TiSi2 [Fddd], randomly placed Mg atoms on Ti sites, 6.2 per 100 lattice sites, or 19% of the Ti sites
functional: GGA-PBEsol
ρ: 3.90 g/cm³
ΔV/V_0 vs. the defect-free crystal with equal site count (uncertainty ≥ 0.5 percentage points): 2.7 %

solid C12H36ClN2SbSi4 (SMILES C[Si](C)(C)[N]([Sb]([Cl])[N]([Si](C)(C)C)[Si](C)(C)C)[Si](C)(C)C), molecular crystal, space group P21/c, 4 formula units per primitive cell
functional: rev-vdW-DF2
ρ: 1.403 g/cm³
length of the crystallographic unique axis: 23.649 Å

solid Y(C12H22NO2)3 (C12H22NO2 has SMILES CCC(C=C([O-])C(C)(C)C)=NCCOC), molecular crystal, space group P21/c, 4 formula units per primitive cell, hypothetical packing copied from the Er analogue
functional: rev-vdW-DF2
ρ: 1.228 g/cm³
length of the crystallographic unique axis: 9.786 Å

solid Hf(C7H14NO)4 (C7H14NO has SMILES CC(C)N=C([O-])C(C)C), molecular crystal, space group P-1, 4 formula units per primitive cell, hypothetical packing copied from the Zr analogue
functional: rev-vdW-DF2
ρ: 1.427 g/cm³